PBE gives a sheet of YCI (uniaxial Δa/a0 = +3%, with a the shortest lattice vector) a density of states within about 0.2 eV of the Fermi level of 0.288 states/eV per atom, an energy relative to the unstrained cell of 5.854 meV/atom and a uniaxial stress, positive in tension of 2.613 N/m.
AM05 gives Al3As2Sb [I-4m2] a formation energy of -0.26 eV/atom.